DFT results

We ran r²SCAN on Cu substituting for Ag in SrAg2GaGe [I4mm] (1 in 10) and found that its density of states within about 0.4 eV of the Fermi energy is 0.378 states/eV per atom.
When a Ge-for-Al substitution (Ge(Al)) in orthorhombic AlCuSSe [I2_12_12_1, No. 24] (substituted fraction x = 1/8) is calculated with HSE (remark: doubtful: it includes the strain energy of another functional's geometry), the substitution energy E_sub is 3.10 eV.
We ran LDA on a neutral Mn vacancy (Vac(Mn)) (next to 2 Al, 6 Mn and 6 V) in orthorhombic AlMn6V5 [Immm, No. 71] (24-atom simulation cell) (remark: doubtful) and found that its density of states within about 0.4 eV of the Fermi energy is 0.776 states/eV per atom, its degree of spin polarisation around EF is -34.44 %, its total magnetization of the cell is 4.292 Bohr magnetons and its largest local magnetic moment (spin contribution) is 1.287 Bohr magnetons.
We ran GGA-PBEsol on tetragonal AlMn3Cr2 [P4/mmm, No. 123] and found that its density of states within about 0.2 eV of the Fermi energy is 0.701 states/eV per atom.
When a neutral Al vacancy (next to 4 Al, 2 Ir and 6 Pt) in IrPt2Al3 [I4/mmm] (24-atom cell) is calculated with OFR2, the density of states within about 0.4 eV of the Fermi energy is 0.226 states/eV per atom.
When orthorhombic Al2B3As3Sb2 [Imm2, No. 44] is calculated with r²SCAN, the lattice constant a is 3.707 Å, the lattice constant b is 3.756 Å, the lattice parameter c is 27.54 Å, the density is 4.804 g/cc, the mean NN distance is 2.246 Å and the smallest interatomic separation is 2.175 Å.
We ran GGA-PBEsol on a Lu-for-Ta substitution (Lu(Ta)) in tetragonal MoTaN [P4/nmm, No. 129] (substituted fraction x = 1/8) and found that its density of states within about 0.4 eV of the Fermi energy is 0.275 states/eV per atom.
When Ca4CuNi3Si8 [C2/m] is calculated with PET-OMat-S (machine-learned potential), the arithmetic mean of the Voigt and Reuss shear moduli is 39.51 GPa, the aggregate Young's modulus Y (VRH) is 101.4 GPa, the ω_max(Γ) of the simulation cell is 366.1 cm⁻¹, the energy relative to the composition-weighted average of CaNiSi2 and CaCuSi2 in their P63/mmc forms is -5.184 meV per atom, the polycrystalline Poisson's ratio ν (Hill average) is 0.283 and the longitudinal wave velocity of the polycrystalline aggregate is 5.990 km/s.
We ran SG4 on the (110) surface of Rh3Cu7 [C2/m] (14.1 Å film) and found that its workfunction is 4.63 eV.
When monoclinic AlGaAgCuTe4 [C2, No. 5] is calculated with GAM (remark: doubtful: it includes the strain energy of another functional's geometry), the energy relative to the composition-weighted average of Cu2GaAlTe4 and Ag2GaAlTe4 in their I-42m forms is 3.860 meV per atom.
We ran MACE-MPA-0 (machine-learned potential) on hexagonal GaMnTiC [P6_3mc, No. 186] and found that its E_form is -0.49 eV per atom.
We ran r2SCAN+SOC on the tetragonal La2MgP2 (101) surface [P4/mbm, No. 127] (10.6 Å slab) (remark: doubtful: the gap is so narrow that the bands may be crossed or inverted) and found that its calculated minimum direct band gap is 0.136 eV.
We ran GGA-PBEsol on Se substituting for O (next to 1 Ni and 2 W) in NiWO4 [P2/c] (1 in 16) (remark: not the ground state) and found that its substitution energy E_sub is 4.66 eV.
We ran r2SCAN+rVV10 on a neutral In vacancy (V(In)) in monoclinic InHg2CuSe4 [Cm, No. 8] (vs. pure elements, 32 atoms/cell) and found that its formation energy is 2.83 eV.
We ran HSE on a neutral Si vacancy (V(Si)) (8-fold site) in triclinic Sc3Si5 [P1, No. 1] (silicon-rich, 32 atoms/cell) (remark: doubtful: it includes the strain energy of another functional's geometry) and found that its formation energy is 0.94 eV.
We ran rMS-RPBEl on the tetragonal AlIr3V2 (110) surface [P4/mmm, No. 123] (5.9 Å slab) and found that its workfunction is 4.78 eV.